r²SCAN on HSE06 geometries run on 4H-SiC (P63mc), Ge on Si's site next to a vacancy of C, 4H polytype, charge -1, spin 1/2, on the hexagonal site of C and the hexagonal site of Si, about C1 symmetry, nucleus: Ge with 3 C at 1.99 to 2.02 Å, part of the defect, 2.97 Å from the atom with the most spin (remark: the isotropic part lacks core polarization) finished: ⁷³Ge isotropic HF parameter a = -64.6 MHz, anisotropic ⁷³Ge hyperfine coupling constant b (A∥ = a + 2b) = -4.16 MHz
PBE0-D3(BJ) on r²SCAN+rVV10 geometries run on borophosphosilicate glass with three B and two P to 14 Si (modelled as Si28B6P4O75), reaction P-O + NH3 → P-NH2 + H-O of one molecule with one P-O bond, at one 1.56 Å bond picked for a low transition state, with the attacked P bonded to 4 O, and the leaving O to 1 B and 1 P at an angle of 110° to the bond (remark: barely checked against measurements; the glass is a bond-switching model; other bonds change too; probably about 0.2 eV too low, to judge by coupled cluster on molecules; the highest of 2 saddles; includes a lasting rearrangement of the glass) finished: saddle-point energy (isolated molecule + pristine glass taken as zero) = 0.95 eV
r²SCAN+rVV10 run on free sheet of graphene, etch step ClF3(g) → ClF2 (near the surface, with no covalent bond to it) + F (on 1 C), where the ClF2 is held as an anion (ClF3 breaking its Cl-F bond), 1.30 nm² slab cell finished: net Bader charge on the reacting Cl atom at the saddle point = 0.62 e, net Bader charge on the reacting F atom at the saddle point = -0.51 e
r²SCAN+rVV10 with HSE06 band edges run on zinc-blende indium(III) phosphide, Ca at the In position, using elemental reference phases for the atomic chemical potentials (remark: not checked against measurements) finished: defect formation energy at mid-gap = -0.25 eV, most stable charge state with the Fermi level at midgap = -1 e
RPBE//rev-vdW-DF2 run on c-[CCHCHCHCHCH]* + O* → c-[CCCHCHCHCH]* + OH* on Ir(111) finished: energy barrier measured from the isolated adsorbed reactants = 1.52 eV
HSE06-D3(BJ)//r²SCAN+rVV10 run on Si(001)-(2×1):H surface, apart from the reacting sites, reaction BH3(g) → BH2* + H* (dissociative adsorption; BH2 goes to the Ge atom and H to the Si atom) at the two atoms of one dimer (bare Si and bare Ge), in-plane supercell area 2.36 nm² (remark: r2SCAN+rVV10 missed its lab check on barriers) finished: activation barrier from the adsorbed state = 0.07 eV, ΔETS with reactants at infinite separation as reference = -1.91 eV
DD-r²SCAN run on HfSiO4 (I41/amd), vacancy of Si, net spin 1 μB at charge -1 and 2 μB at charge -2, in a metastable form at charge -1 (remark: may be a broken-symmetry spin state; one charge is never the lowest (negative U); the spin is unsure; such values missed their lab check) finished: PL FWHM (0 K, electron capture, initial charge -1) = 0.54 eV, spectral width of the emission at T = 0 K (h⁺ capture, initial q = -2) = 0.53 eV
HSE06-D3(BJ)//r²SCAN+rVV10 with a ωB97M-V cluster correction run on H-terminated Si(111) (one H per surface Si atom), etch step (*Si)Ge(OH)3 + HF(g) → *SiH + GeF(OH)3(g) (HF breaking the last Ge-Si back bond), A_cell = 1.15 nm² (remark: r2SCAN+rVV10 missed its lab check on barriers) finished: energy barrier from the adsorbed reactants to the transition state = 2.24 eV, saddle-point energy relative to the separated-reactant asymptote = 1.70 eV, Ea,rev (from adsorbed products) = 1.98 eV
transition-state theory on rev-vdW-DF2//r²SCAN+rVV10 run on unpassivated, adsorbate-free Ge(001) surface, 2×1, reaction PH3(g) → PH2* + H* (dissociative adsorption; PH2 goes to the Ga atom and H to the Ge atom) at the two atoms of one dimer (bare Ge and bare Ga), in-plane supercell area 2.56 nm² (remark: r2SCAN+rVV10 missed its lab check on barriers) finished: lg(r/s⁻¹) per free surface site, gas → TS, 1 Torr, 300 °C = -0.2, lg(r/s⁻¹) per free surface site, gas → TS, 1 Torr, 400 °C = 0.2, lg(r/s⁻¹) per free surface site, gas → TS, 1 Torr, 500 °C = 0.5
LAK on r²SCAN geometries run on InGaZnO4 (amorphous, low density, 5.53 g/cm³), hydroxyl's O at interstitial H (charge -1; with two electrons trapped on metals) (remark: such values missed their lab check; a learned potential made the glass; some sites may ionize in a larger cell; some sites aren't minima in HSE06; most sites include a lasting rearrangement of the glass; most sites are probably less stable than at charge +1) finished: size of the quadrupole coupling C_Q of ¹⁷O (mean over the 3 sites where it's bonded to 3 In) = 5.66 MHz, site-averaged magnitude of C_Q for ¹⁷O coordinated to 1 In and 1 Ga (4 sites) = 6.26 MHz, size of the quadrupole coupling C_Q of ¹⁷O (mean over the 3 sites where it's bonded to 1 In, 1 Ga and 1 Zn) = 5.79 MHz, site-averaged magnitude of C_Q for ¹⁷O coordinated to 1 In and 1 Zn (3 sites) = 6.02 MHz
G0W0 from r²SCAN + r²SCAN relaxation energies run on m-zirconium oxide, Cu at the Zr position (remark: less sure for a partly filled d or f shell; the carriers may be the host's own; a charge may not be stable; the host's gap may be too narrow; not converged with the cell's size; not checked against measurements) finished: charge-state transition level (+3/+2) referenced to the VBM = 0.22 eV
HSEsol run on rhombohedral LaAlO3 (R-3c), Mg on Al's site, in its lowest form at each charge (remark: rough, as the host's stress is far from linear; not checked against measurements) finished: relaxation volume in charge state 0 = 7.2 Å3
harmonic transition-state theory on rev-vdW-DF2 run on the reaction Ru(CH3C(O)CHC(CH2)O)* → Ru* + CH3C(O)CHC(CH2)O* on Ru(0001) (remark: this method missed its lab check on barriers) finished: log10 kf(200 °C) in s⁻¹ = 7.1, log10 kf(300 °C) in s⁻¹ = 8.0, log10 kf(400 °C) in s⁻¹ = 8.7, log10 of the reverse rate constant in s⁻¹ at 300 °C, per site at unit coverages = 8.2
ωB97X-D3(BJ) run on gaseous MoCl3(NH2)⁻, quartet, anion of: amidotrichloromolybdenum finished: maximum Hirshfeld spin population on a single Cl atom = 0.13, Hirshfeld spin population on the NH2 ligand = 0.07
PBEsol + Boltzmann transport with a constant relaxation time run on Au1 Cu1 Sn1 (No. 139), r2SCAN lattice parameters and atomic positions (remark: the same calculation in r2SCAN missed its lab check on Hall coefficients for a constant mean free path) finished: normal Hall coefficient at 295 K (low field along a, negative for n-type conduction) = -0.852 ×10⁻¹⁰ m³/C, ordinary Hall coefficient R0 in the low-field limit (T = 295 K, H ∥ c, negative for electrons) = -0.527 ×10⁻¹⁰ m³/C, directionally averaged low-field Hall coefficient R0 at T = 295 K = -0.744 ×10⁻¹⁰ m³/C
RPBE//r²SCAN+rVV10 run on bare tetragonal SrTiO3(001), TiO2-ended, etch step *TiF2 + HF(g) → *TiF2-F + H (on 1 O) (HF splitting its H-F bond; once the site has reacted with 2 HF), 1.21 nm² cell (remark: not checked against measurements; a barrierless path may exist; a lower path may exist; other bonds change too; the product isn't quite the equation's; the reference surface relaxed to a lower form) finished: Eb,rev = 1.39 eV